First-principles data

[optB88-vdW] Pd3NiSi2Ge2 (Pm) (remark: doubtful: it includes the strain energy of another functional's geometry): energy of mixing from Pd3NiGe4 and Pd3NiSi4 in the Pm structure = 13.83 meV/atom
[optB88-vdW] Pd3NiSi3Ge (Pm) (remark: doubtful: it includes the strain energy of another functional's geometry): energy of mixing from Pd3NiGe4 and Pd3NiSi4 in the Pm structure = 3.528 meV/atom